| Compound | System | Method | Remark | Result |
|---|---|---|---|---|
| pristine Mo(110) | Mo atom (in ClMoO; bonded to O and Cl, and to 3 Mo of the surface) of reacted MoOCl4 (split into ClMoO (on Mo) and 3 × Cl (on Mo)), surface coverage 0.89 nm⁻² | r2SCAN+rVV10 | other products may be lower | Mo-O bond distance 2.08 Å; Mo-Cl bond distance 2.38 Å; shortest bond length Mo-Mo (to the surface) 2.37 Å; longest bond length Mo-Mo (to the surface) 2.79 Å; z − z(top heavy atom of the adsorbate-free surface) 1.9 Å |
| Si₀.₅Ge₀.₅(100) with OH and H coadsorbed at the Si and Ge sites, respectively, of every dimer, on alternate sides of the row | Mo atom (in ClMoO2; bonded to 2 O and Cl, and to O of the surface) of the adsorbed product of the step O-H* + MoO2Cl2 → O-MoO2Cl* + HCl, surface coverage 0.82 nm⁻² | r2SCAN+rVV10 | one random arrangement of the alloy; the product may have lower forms | Mo-O bond distance 1.70 Å; Mo-Cl bond distance 2.25 Å; r(Mo_ads–O_surf) 1.83 Å; z − z(top heavy atom of the adsorbate-free surface) 1.0 Å |
| clean bixbyite In₂O₃(111) surface | Mo atom (in ClMoO2; bonded to 2 O and Cl, and to O of the surface) of the adsorbed product of the step MoO2Cl2 → MoO2Cl* + Cl*, surface coverage 0.56 nm⁻² | r2SCAN+rVV10 | the product may have lower forms | Mo-O bond distance 1.74 Å; Mo-Cl bond distance 2.25 Å; r(Mo_ads–O_surf) 1.74 Å; z − z(top heavy atom of the adsorbate-free surface) 1.6 Å |